Calculated properties

formula & space group & theory & minimum optical phonon frequency ω$_{min}$ at the Γ point (imaginary modes negative) [cm⁻¹] \\
\hline
Ba$_{2}$Cl$_{2}$HgO$_{2}$ & C2/m & MACE-MPA-0+D3(BJ) (machine-learned potential) & 67.83 \\